Computed values

* CaMg(TeO3)2 (space group C2/c): r²SCAN highest polar LO phonon frequency 863 cm⁻¹
* double perovskite ReLa2LiO6: r²SCAN one-dimensional rms displacement of Li atoms at 0 K 0.089 Å, one-dimensional rms displacement of La atoms at 0 K 0.035 Å, one-dimensional rms displacement of Re atoms at 0 K 0.028 Å, one-dimensional rms displacement of O atoms at 0 K 0.058 Å
* half-Heusler NiErSb: r²SCAN vibrational free energy F_vib at T = 50 K 26 meV atom⁻¹, vibrational free energy F_vib at T = 100 K 22 meV atom⁻¹, vibrational free energy F_vib at T = 200 K 0.0 meV atom⁻¹, vibrational free energy F_vib at T = 298 K -32 meV atom⁻¹, vibrational free energy F_vib at T = 600 K -175 meV atom⁻¹, vibrational free energy F_vib at T = 1000 K -425 meV atom⁻¹
* Cs3NpO4(OH)2·3H2O (space group C2/c): r²SCAN static dielectric constant ε0 7.3
* BaAg2Se2 (space group P-3m1), holes: HSE06 with spin–orbit coupling Seebeck coefficient α for a doping density of 1e+18/cm³ at 900 K 674 μV/K, Seebeck coefficient α for a doping density of 1e+19/cm³ at 900 K 477 μV/K, Seebeck coefficient α for a doping density of 1e+20/cm³ at 900 K 291 μV/K, Seebeck coefficient α for a doping density of 1e+21/cm³ at 900 K 143 μV/K
* W2ZnLi2O8 (space group P-1), T/K = 300: r²SCAN phonon thermal conductivity (κph) 3.2 W/(m·K), phonon thermal conductivity of the isotopically pure crystal 3.3 W/(m·K), lattice thermal conductivity at a grain size of 100 nm 2.6 W/(m·K), thermal diffusivity of the lattice 1.1 mm²/s, volumetric heat capacity at constant volume 2.93 MJ/(m³ K), anharmonic phonon line width in % of frequency (heat-capacity-weighted average) 3.1
* PtHfGe (space group Pnma): r2SCAN with spin–orbit coupling (remark: The undoped crystal's own electrons and holes change the coefficient by 10 μV/K or more up to 10²⁰ per cm³ at 300 K, up to 10²¹ at 600 K and up to 10²¹ at 900 K, and the second set's often at heavier doping and lower temperature too. Those values, of which some even have their sign reversed, hang on the overlap, and on giving electrons and holes the same relaxation time. HSE06 gives these bands no gap) Seebeck coefficient S of the undoped material at 300 K -18 μV/K, Seebeck coefficient S of the undoped material at 600 K -18 μV/K, Seebeck coefficient S of the undoped material at 900 K -23 μV/K
* FeSi-type RhGe, n-type carriers: HSE06 with spin–orbit coupling maximum PF/τ at 300 K 2.6 ×10¹⁰ W/(m K² s), maximum PF/τ at 600 K 6.5 ×10¹⁰ W/(m K² s), maximum PF/τ at 900 K 8.9 ×10¹⁰ W/(m K² s)
* ordered BaTe0.5Se1.5 (space group Immm): HSE06 with spin–orbit coupling ratio of electrical conductivity to relaxation time at 300 K without doping 270 ×10¹⁸ per Ω m s, ratio of electrical conductivity to relaxation time at 600 K without doping 260 ×10¹⁸ per Ω m s, ratio of electrical conductivity to relaxation time at 900 K without doping 260 ×10¹⁸ per Ω m s
* TaLi8O6 (space group P-1): r²SCAN average on-site force constant of Li 91 N/m, average on-site force constant of Ta 429 N/m, average on-site force constant of O 173 N/m
* ZnBeSi2P4 (space group I-4): r²SCAN static dielectric constant ε0 10.6
* Sc8N5 (space group R-3m): r²SCAN electrical resistivity along the a axis at 300 K 25 μΩ-cm, ρc(300 K) 240 μΩ-cm
* GaSiAsSe (space group P3m1): r2SCAN+rVV10 and r2SCAN C11 128 GPa, C12 28.7 GPa, C13 12.3 GPa, C33 26.8 GPa, C44 8.8 GPa, C14 -5.0 GPa
* Zn2HgSe3 (space group Cc): r2SCAN+rVV10 and r2SCAN C46 -8.7 GPa
* TiAsO4F (space group C2/c), T/K = 300: r²SCAN median speed of heat-carrying phonons along the highest-κ direction 2.8 km s⁻¹, median τ of heat-carrying phonons along the κ_max direction 5.4 ps
* Zn3P2S8 (space group P-4n2): r²SCAN (remark: signs depend on the cell's orientation) electro-optical coefficient r13 -3.35 pm/V, electro-optical coefficient r51 -3.30 pm/V
* Al3LaSrO7 (space group Cmm2), T/K = 300: r²SCAN phonon thermal conductivity (κph) 3.2 W/(m·K), phonon thermal conductivity of the isotopically pure crystal 3.2 W/(m·K), lattice thermal conductivity at a grain size of 100 nm 2.4 W/(m·K), thermal diffusivity of the lattice 1.5 mm²/s, volumetric heat capacity at constant volume 2.18 MJ/(m³ K), anharmonic phonon line width in % of frequency (heat-capacity-weighted average) 2.3
* alpha-HgS, n-type carriers: PBEsol on HSE06 bands with spin–orbit coupling drift mobility μa along a at T = 300 K 38 cm2/V·s, 300 K charge-carrier drift mobility parallel to the c-axis 64 cm2/V·s
* RhBO3 (space group R-3c), n-type carriers: r2SCAN with spin–orbit coupling (remark: The undoped crystal's own electrons and holes change the coefficient by 10 μV/K or more up to 10¹⁸ per cm³ at 900 K, and the second set's often at heavier doping and lower temperature too. Those values hang on the gap, and on giving electrons and holes the same relaxation time. r2SCAN usually makes a gap too narrow. HSE06 gives these bands a gap of 3.13 eV) Seebeck coefficient α for a doping density of 1e+18/cm³ at 300 K -697 μV/K, Seebeck coefficient α for a doping density of 1e+19/cm³ at 300 K -499 μV/K, Seebeck coefficient α for a doping density of 1e+20/cm³ at 300 K -306 μV/K, Seebeck coefficient α for a doping density of 1e+21/cm³ at 300 K -147 μV/K
* Rb2PO3F (space group Pnma), holes: HSE06 with spin–orbit coupling (remark: The holes are so heavy that they may hop rather than move in bands, which the calculation assumes) Seebeck coefficient α for a doping density of 1e+18/cm³ at 900 K 794 μV/K, Seebeck coefficient α for a doping density of 1e+19/cm³ at 900 K 595 μV/K, Seebeck coefficient α for a doping density of 1e+20/cm³ at 900 K 396 μV/K, Seebeck coefficient α for a doping density of 1e+21/cm³ at 900 K 195 μV/K
* NiBaTeO6 (space group P312): r2SCAN+U ε_inf 4.67, ionic dielectric constant 5.88, optical index n 2.16, birefringence 0.442, reflectance in the transparent region below the gap 0.135, αel 16.9 Å³ per formula unit
* C12H12CdCl2N2O2 (space group P-1), n-type carriers: r2SCAN with spin–orbit coupling Seebeck coefficient α for a doping density of 1e+18/cm³ at 600 K -682 μV/K, Seebeck coefficient α for a doping density of 1e+19/cm³ at 600 K -484 μV/K, Seebeck coefficient α for a doping density of 1e+20/cm³ at 600 K -286 μV/K, Seebeck coefficient α for a doping density of 1e+21/cm³ at 600 K -92 μV/K
* T2-Al2MgC2 (space group P-3m1), T/K = 300: r²SCAN cubic-to-harmonic force ratio in percent at classical thermal displacements 13, percent of heat-carrying phonon scattering due to four-phonon processes 8, percentage contribution of tunneling to thermal conductivity 2
* CoRb2S2 (space group Ibam): r2SCAN+rVV10 (remark: without LO-TO splitting) ω_max(Γ) 311 cm⁻¹
* NbYO4 (space group P2/c): r²SCAN average on-site force constant of Y 213 N/m, average on-site force constant of Nb 560 N/m, average on-site force constant of O 220 N/m
* VNICl3 (space group P-1), T/K = 300: r2SCAN+U+rVV10 lattice contribution to the thermal conductivity parallel to a 1.4 W/(m·K), κph ∥ b 1.6 W/(m·K), phonon thermal conductivity parallel to c 0.82 W/(m·K)
* 9R-BaMnO3 (space group R-3m), at 600 K: r2SCAN+U cubic-to-harmonic force ratio in percent at classical thermal displacements 21, percent of heat-carrying phonon scattering due to four-phonon processes 12, percentage contribution of tunneling to thermal conductivity 15
* SnTl2Cl6 (space group Fm-3m): r2SCAN+rVV10 mass-specific isochoric heat capacity at 298 K 0.288 J/g·K
* SrCa4P3O12F (space group P63), T/K = 600: r²SCAN wavenumber below which vibrational modes carry 50% of the heat current 66 cm⁻¹, wavenumber below which vibrational modes carry 90% of the heat current 323 cm⁻¹
* CuKS (space group Pnma): r2SCAN+rVV10 one-dimensional rms displacement of K atoms at 298 K 0.191 Å, one-dimensional rms displacement of Cu atoms at 298 K 0.174 Å, one-dimensional rms displacement of S atoms at 298 K 0.179 Å
* LaKGeS4 (space group P21): r2SCAN+rVV10 formation enthalpy -1.53 eV atom⁻¹
* Sr6SeS5 (space group C2/m), hole-type charge carriers: HSE06 with spin–orbit coupling maximum power factor per unit relaxation time (PF/τ) for Seebeck magnitudes ≥ 100 μV/K at 300 K 7.0 ×10¹⁰ W/(m K² s)